1. Zn3Pb2Se4Te (space group R3m): DFT-r2SCAN calculated band gap 0.3 eV
2. BaZnAgGe2 (space group I-4m2): DFT-PBEsol stiffness matrix element C33 98.50 GPa, stiffness matrix element C44 46.00 GPa, Drude plasma energy ħω_p averaged over directions 4.537 eV, intraband plasma frequency ωp (E ∥ ab) 4.619 eV, unscreened plasma frequency along c 4.370 eV, product of resistivity and electron mean free path, averaged over directions 18.35 10⁻¹⁶ Ω m²
3. Pd3W (space group I4/mmm), -1% uniaxial strain parallel to [110]: DFT-r2SCAN unit-cell edge length a 3.831 Å, unit-cell parameter c 8.020 Å, ρ_calc 14.20 g/cm³, average distance from each atom to its closest neighbor 2.693 Å, d_min(Pd–first shell) 2.693 Å, longest Pd–neighbour distance in the first coordination sphere 2.773 Å
4. In2Ga3As4Sb (space group R3m): r2SCAN+SOC (remark: doubtful: it includes the strain energy of another functional's geometry) formation energy per atom -0.3 eV per atom
5. CaCu2GeS2Te2 (space group Fmm2): SevenNet-l3i5 (machine-learned potential) Hill-averaged shear modulus GH 15.55 GPa, E_VRH 41.81 GPa, Poisson's ratio (Voigt–Reuss–Hill average) 0.344, longitudinal wave speed cL in a polycrystal 3.753 km/s, transverse sound velocity vt of the polycrystalline aggregate 1.830 km/s, elastic-constant Debye temperature TD 209.4 K
6. AlRuSr2O6 (space group Fm-3m), (001) plane strained biaxially by +0.5%: DFT-PBEsol (remark: not the ground state) mean atomic volume 11 Å^3/atom
7. AlZr2 (space group P-62m): DFT-r2SCAN electronic DOS in a window of about ±0.2 eV centered on the Fermi energy 0.752 states/eV per atom
8. VGeP (space group P4/nmm): PBEsol+DMFT largest long-lived d-shell local moment in the paramagnetic state 0.138 Bohr magnetons, maximum instantaneous local moment of a d shell 1.821 Bohr magnetons, quasiparticle mass enhancement 1.212